DFT results

non-crystalline SiO2 carrying 4.1 Si-CH3 terminations per nm² of surface, surface O atom (bonded to Si, and to Al of the adsorbate; 0.5 Å below the adsorbate-free surface's top heavy atom) beside reacted AlEt3 (split into C4H10Al (on O) and C2H5 (on Si)), areal coverage of 0.69 per square nanometer by r²SCAN+rVV10 (remark: one small patch, and a learned potential made the glass; other products may be lower) => O–Si bond length 1.61 Å, distance from surface O to the bonded Al atom of the adsorbate 1.70 Å